Simulation summary

compound  space group  functional  highest longitudinal-optic (LO) polar mode frequency [cm^-1]
half-Heusler TiPtSn  F-43m, cubic  r2SCAN meta-GGA  239
Ag2 Mg1 P2 S6  C2/c, monoclinic  r2SCAN meta-GGA  582
Au2 O16 S4 Y1  C2/m, monoclinic  r²SCAN and HSE06  1285
Ba2GaTaO6  Fm-3m  r2SCAN meta-GGA  671
P8 Sr5  C2/m, monoclinic  r²SCAN and r²SCAN+rVV10  474
Ba1 In2 Te4  Cccm, orthorhombic  r²SCAN and r²SCAN+rVV10  184
Cu2CdGeTe2S2  C2  r2SCAN meta-GGA  345
MgFeTeO6  P312  r²SCAN+U and HSE06  725
BaSrV4N8  P-31m  r2SCAN meta-GGA  1035
monoclinic double perovskite Sr2NiTeO6  -  r²SCAN+U and HSE06  755
La4 N2 Se2 Te1  C2/m, monoclinic  r²SCAN and r²SCAN+rVV10  571
C1 F1 La1 N2  P21/m, monoclinic  r2SCAN meta-GGA  2182